crystal	space group	functional	result
TiNbC2	R-3m	RPBE	mean density of states in a window of roughly ±0.2 eV centred on EF 0.319 states/eV per atom; Fermi-surface average of vF 6.093 10⁵ m/s
MgSe2	I4/mmm	PBE+D3	mean density of states in a window of roughly ±0.2 eV centred on EF 0.373 states/eV per atom; Fermi-surface average of vF 4.424 10⁵ m/s
VZrN2	P-3m1, No. 164	PBEsol	mean density of states in a window of roughly ±0.2 eV centred on EF 0.702 states/eV per atom; Fermi-surface average of vF 3.144 10⁵ m/s; DOS spin polarization near EF 4.96 %; largest single-site spin moment (m_max) 0.135 μB
Pb2SnCGe2	P3m1, No. 156	r²SCAN+rVV10	mean density of states in a window of roughly ±0.2 eV centred on EF 0.390 states/eV per atom